PET-OMAD-S (machine-learned potential) run on ScInSe3 [I-4m2], +1.5% biaxial strain in the (001) plane finished: elastic strain energy = 4.055 meV atom⁻¹, average in-plane stress (tensile positive) = 1.646 GPa
DFT (PBEsol) run on AgGaLu2 [P4/mmm, tetragonal], at 6 GPa finished: electronic density of states near the Fermi level (within about 0.2 eV) = 0.512 states/eV per atom